Calculated properties

| compound | case | method | remark | result |
|---|---|---|---|---|
| regular Si–Si bond with an extra H near the interface of SiO2 on Si0.5Ge0.5(001) strained to the silicon lattice | 1.6 Å into the Si0.5Ge0.5 from interface 1 | HISS | one site in one model; shallow levels aren't counted; its depth differs with its charge | stable charge with the Fermi level at the VBM of Si0.5Ge0.5 1 e; stable charge with the Fermi level at the CBM of Si0.5Ge0.5 -1 e |
| RuAl(110) surface reaction H2O(ad) + O(ad) → 2 OH(ad) (Al/Ru termination) | - | r2SCAN+rVV10//rev-vdW-DF2 | not checked against measurements; the slab's lower magnetic state isn't used | reaction energy (each species adsorbed separately) -0.21 eV |
| amorphous gallium-zinc oxide (5:1 Ga:Zn) | Ga atom (bonded to 4 O; 3.88 Å from the defect) at an O vacancy (charge +2; the missing O was bonded to 3 Ga; nearest metals Ga at 2.2 Å, Ga at 2.4 Å, Ga at 2.5 Å, Ga at 2.5 Å and Ga at 2.8 Å) | r2SCAN | not checked against measurements; a learned potential made the glass; includes a lasting rearrangement of the glass; without the cell's charged background, about 0.2 eV higher per unit of positive charge; with the core hole its sign may differ | initial-state Ga 1s binding-energy shift (relative to its element's mean in the defect-free film) -0.30 eV; initial-state Ga 1s binding-energy shift (relative to the same atom without the defect) -0.67 eV |
| (Ca, Si) co-doped layered hexagonal AlN with 16.7% Ca and 16.7% Si on the cation sites, layers held flat | clamped to the wurtzite phase's (0001) plane at -2% biaxial strain, one quasi-random Al32Ca8Si8N48 cell | r2SCAN | not checked against measurements | energy relative to the wurtzite film 568.0 meV per formula unit |
| clean InAs(110) | C atom (in C2H6Al; bonded to 3 H and Al; C-Al 1.95 Å) of the adsorbed product of the step AlMe3 → AlMe2* + Me*, coverage 0.64 per nm² | PBEsol ΔSCF on r2SCAN+rVV10 geometries | not checked against measurements; the product may have lower forms | core-level C 1s binding-energy shift (relative to C bonded to 3 H and Al in gaseous AlMe3) -1.31 eV |
| α-quartz SiO2(0001) at a coverage of 9.7 F nm⁻² | etch step (*O)SiF3 + *Si-F → *O-*Si + SiF4(g) (SiF4 leaving, with a neighbour's F; once the site has reacted with 1 HF), 1.44 nm² cell | r2SCAN+rVV10 | not checked against measurements; the atom is taken from another neighbour than the equation's | reaction energy (to the separated products, at the best site found) 2.21 eV |
| a shorted capacitor of tetragonal (P42/nmc) HfO2 (100) between Ir(110) electrodes | 8 cation planes thick, clamped to the polar phase's lattice, pseudocubic indices, fourfold axis in the plane along the polar phase's long axis, fcc Ir strained to fit the film, abrupt single-domain model | PBEsol with a finer k-mesh on r2SCAN+rVV10 geometries | not checked against measurements | energy relative to the same capacitor with a polar film 68 meV per formula unit |
| gas-phase proton-transfer reaction Ga(CH3)(OH)2 + H2O → Ga(OH)3 + CH4 | - | transition-state theory with Eckart tunneling on PBE0-D3(BJ)//ωB97X-D3(BJ) | the same calculation in ωB97M-V missed its lab check on rates | log10 of the rate constant in cm³ molecule⁻¹ s⁻¹ (100 °C, high-pressure limit) -22.2; log10 of the rate constant in cm³ molecule⁻¹ s⁻¹ (200 °C, high-pressure limit) -20.4; log10 of the rate constant in cm³ molecule⁻¹ s⁻¹ (300 °C, high-pressure limit) -19.2; log10 of the rate constant in cm³ molecule⁻¹ s⁻¹ (400 °C, high-pressure limit) -18.3 |
| a-InGaZnO (In:Ga:Zn = 5:1:6) | Zn atom (bonded to 5 O; 3.57 Å from the defect) at interstitial H (charge -1; as H on metal; nearest metals Zn at 1.6 Å, Zn at 1.7 Å, In at 3.1 Å, In at 3.4 Å and Zn at 3.4 Å) | r2SCAN | such values missed their lab check; a learned potential made the glass; usually not the lowest form at this charge; includes a lasting rearrangement of the glass | quadrupole coupling C_Q of ⁶⁷Zn -23.9 MHz; field-gradient asymmetry η 0.36 |
| α-Al2O3 | defect pair of Hf on the Al site and Si on the Al site (Hf_{Al}–Si_{Al}), charge +1, spin 1/2, about C3 symmetry, nucleus: Al with 6 O at 1.83 to 2.05 Å, 3.37 Å from the atom with the most spin, mean of 3 alike | HSE06 | this charge is never the stable one; the isotropic part lacks core polarization | principal ²⁷Al hyperfine value (smallest in size) 3.31 MHz; principal ²⁷Al hyperfine value (middle in size) 3.40 MHz; principal ²⁷Al hyperfine value (largest in size) 4.87 MHz |
| hydroxylated wurtzite ZnO(0001), with 5.6 bridging OH per nm² | surface Zn atom (bonded to 3 O, and to F of the adsorbate; 1.2 Å below the adsorbate-free surface's top heavy atom) beside reacted NF3 (split into NO (with O from the slab, on O) and 3 × F (on Zn)), coverage 0.92 per nm² | r2SCAN+rVV10 | the slab has an unscreened polarization field; other products may be lower | shortest bond length Zn-O 1.95 Å; longest bond length Zn-O 2.04 Å; bond length Zn-F (to the adsorbate) 2.11 Å |
| HCl adsorbed at 3.1 nm⁻² on hydroxylated bixbyite Y2O3(111) bearing 3.1 bridge-bonded OH per nm² | removal of one surface atom as YCl3(g), 1.94 nm² cell | r2SCAN+rVV10 | not checked against measurements; a rebuilt layer, which a real surface needn't reach; an upper bound | removal energy (at the easiest site found, with any ligands taken from the surface) 8.36 eV |